{"compound": "Nb₂O₈SnZr", "space_group": "Pmm2, no. 25", "method": "DFT (PBEsol)", "D_calc [g/cm^3]": 6.627, "average nearest-neighbor distance [Å]": 2.040, "lattice parameter along the a axis [Å]": 3.538, "unit-cell parameter b [Å]": 3.554, "c-axis lattice parameter [Å]": 10.44, "⟨dNN⟩ (Nb site, 4-fold coordination) [Å]": 2.022}
{"compound": "Al₄AsSb₃", "space_group": "Amm2, no. 38", "method": "DFT (PBEsol)", "D_calc [g/cm^3]": 4.134, "average nearest-neighbor distance [Å]": 2.570, "lattice parameter along the a axis [Å]": 4.268, "unit-cell parameter b [Å]": 8.543, "c-axis lattice parameter [Å]": 12.08, "⟨dNN⟩ (Al site, 4-fold coordination) [Å]": 2.616}